Computed values

Task: estimate the r2SCAN result for ordered Ba$_{0.5}$Sr$_{0.5}$O [P4/mmm] (remark: doubtful: it includes the strain energy of another functional's geometry).
Answer: energy of formation -2.81 eV per atom

Task: estimate the PBEsol result for an As-on-Si substitution in WGeSi [P4/nmm] (1 out of 8).
Answer: lattice constant a 3.260 Å, lattice constant c 8.052 Å, mean distance from the doped site to its 10 nearest neighbours 2.668 Å and change in volume per atom 0.984 %

Task: estimate the r²SCAN+D3(BJ) result for a 2D sheet of BiSb$_5$Te$_9$ [Cm] (1-layer-thick film).
Answer: cleavage energy 0.32 J/m²

Task: estimate the LDA (VWN) result for a (111)-oriented surface of V-Pt compound VPt$_3$ [Pm$\bar{3}$m] (film 4.5 angstroms in thickness).
Answer: density of states within about 0.2 eV of the Fermi level 0.995 states/eV per atom and largest spin moment on one atom 0.000 μB